DFT results

With HSE06 on r2SCAN geometries, we obtain for an O atom (bonded to 1 In, 1 Ga and 1 Zn; 2.91 Å from the defect) at interstitial H (charge -1; as H on metal; nearest metals Zn at 1.7 Å, Ga at 1.7 Å, Zn at 2.8 Å, Zn at 2.9 Å and Ga at 3.1 Å) in a-InGaZnO (In:Ga:Zn = 5:1:3) (remark: such values missed their lab check; a learned potential made the glass; usually not the lowest form at this charge; includes a lasting rearrangement of the glass) an electric quadrupole coupling constant C_Q of the O-17 nucleus of 5.68 MHz. With LAK on r2SCAN geometries, we obtain for an O atom (bonded to 3 In and 1 Ga at 1.90 to 2.27 Å) in a-InGaZnO4 model prepared by cooling at 3 K/ps (defect-free, quenched sample 3) (remark: such values missed their lab check; a learned potential made the glass) an electric quadrupole coupling constant C_Q of the O-17 nucleus of -2.78 MHz.